Simulation summary

DFT (r2SCAN) gives Ta5NbV2C8 (P2/m) (+1.5% uniaxial strain along [100], other dimensions held) a calculated bandgap of 0.00 eV.
DFT-PBE gives Na2SnCl6 (Fm-3m) a lowest optical phonon frequency at Γ (imaginary shown as negative) of -80.21 cm⁻¹, a mean electronic dielectric constant ε_∞ of 2.846, a zero-frequency electronic refractive index (directional average) of 1.687 and a birefringence (n_e − n_o) of 0.000.